Calculated properties

F<sub>2</sub> on clean Cu(111), coverage 1.14 per nm², reacted: split into 2 × F (on Cu), 1 F-F bond opened; r²SCAN+rVV10; E<sub>ads</sub>,nl (nonlocal dispersion part of the adsorption energy): -0.16 eV